{"compound": "Al2 Ga2 La1", "space_group": "I4/mmm", "method": "r2SCAN", "absorption cross section per unit volume of a small sphere in water from 400 to 700 nm [μm²/μm³]": 12, "absorption cross section per unit volume of a small sphere in water from 700 to 1350 nm [μm²/μm³]": 4.1}
{"compound": "Mg2 Nb1 Rh3", "space_group": "P4/mmm", "method": "r2SCAN", "absorption cross section per unit volume of a small sphere in water from 400 to 700 nm [μm²/μm³]": 14, "absorption cross section per unit volume of a small sphere in water from 700 to 1350 nm [μm²/μm³]": 4.6}
{"compound": "Al2 Ga9 Mg3", "space_group": "Immm", "method": "r2SCAN", "absorption cross section per unit volume of a small sphere in water from 400 to 700 nm [μm²/μm³]": 5.5, "absorption cross section per unit volume of a small sphere in water from 700 to 1350 nm [μm²/μm³]": 2.3}
{"compound": "Rh8 Sc1", "space_group": "I4/mmm", "method": "r2SCAN", "absorption cross section per unit volume of a small sphere in water from 400 to 700 nm [μm²/μm³]": 9.7, "absorption cross section per unit volume of a small sphere in water from 700 to 1350 nm [μm²/μm³]": 2.0}
{"compound": "S2 Sc4 Se3", "space_group": "C2/m", "method": "r2SCAN", "absorption cross section per unit volume of a small sphere in water from 400 to 700 nm [μm²/μm³]": 5.5, "absorption cross section per unit volume of a small sphere in water from 700 to 1350 nm [μm²/μm³]": 24}
{"compound": "Ni5 P1 Si1", "space_group": "P4/mmm", "method": "r2SCAN", "absorption cross section per unit volume of a small sphere in water from 400 to 700 nm [μm²/μm³]": 20, "absorption cross section per unit volume of a small sphere in water from 700 to 1350 nm [μm²/μm³]": 3.6}
{"compound": "CaLaMg2Au4", "space_group": "P4/mmm", "method": "r2SCAN", "absorption cross section per unit volume of a small sphere in water from 400 to 700 nm [μm²/μm³]": 37, "absorption cross section per unit volume of a small sphere in water from 700 to 1350 nm [μm²/μm³]": 3.1}
{"compound": "BaSrIr2N2", "space_group": "P-4m2", "method": "r2SCAN", "absorption cross section per unit volume of a small sphere in water from 400 to 700 nm [μm²/μm³]": 27, "absorption cross section per unit volume of a small sphere in water from 700 to 1350 nm [μm²/μm³]": 5.3}
{"compound": "La3 Pt2 Ru1 Sn3", "space_group": "P6̄2m", "method": "r2SCAN", "absorption cross section per unit volume of a small sphere in water from 400 to 700 nm [μm²/μm³]": 12, "absorption cross section per unit volume of a small sphere in water from 700 to 1350 nm [μm²/μm³]": 5.0}
{"compound": "Pd9 Y2 Zn1", "space_group": "P4/mmm", "method": "r2SCAN", "absorption cross section per unit volume of a small sphere in water from 400 to 700 nm [μm²/μm³]": 11, "absorption cross section per unit volume of a small sphere in water from 700 to 1350 nm [μm²/μm³]": 7.1}
{"compound": "Hf3IrGa3", "space_group": "Cmcm", "method": "r2SCAN", "absorption cross section per unit volume of a small sphere in water from 400 to 700 nm [μm²/μm³]": 18, "absorption cross section per unit volume of a small sphere in water from 700 to 1350 nm [μm²/μm³]": 5.6}
{"compound": "Cu4 La1 Si3", "space_group": "P4/mmm", "method": "r2SCAN", "absorption cross section per unit volume of a small sphere in water from 400 to 700 nm [μm²/μm³]": 17, "absorption cross section per unit volume of a small sphere in water from 700 to 1350 nm [μm²/μm³]": 8.0}
{"compound": "Bi1 Mg2 Pt9", "space_group": "P4/mmm", "method": "r2SCAN", "absorption cross section per unit volume of a small sphere in water from 400 to 700 nm [μm²/μm³]": 11, "absorption cross section per unit volume of a small sphere in water from 700 to 1350 nm [μm²/μm³]": 3.3}
{"compound": "Ag4 Ge1 Mg5", "space_group": "P4/mmm", "method": "r2SCAN", "absorption cross section per unit volume of a small sphere in water from 400 to 700 nm [μm²/μm³]": 13, "absorption cross section per unit volume of a small sphere in water from 700 to 1350 nm [μm²/μm³]": 2.0}
{"compound": "Ge1 Mg1 Rh1 Ru1", "space_group": "F4̄3m", "method": "r2SCAN", "absorption cross section per unit volume of a small sphere in water from 400 to 700 nm [μm²/μm³]": 16, "absorption cross section per unit volume of a small sphere in water from 700 to 1350 nm [μm²/μm³]": 10}
{"compound": "ordered Ga₀.₁₈₇₅Al₀.₈₁₂₅", "space_group": "Amm2", "method": "r2SCAN", "absorption cross section per unit volume of a small sphere in water from 400 to 700 nm [μm²/μm³]": 2.3, "absorption cross section per unit volume of a small sphere in water from 700 to 1350 nm [μm²/μm³]": 0.89}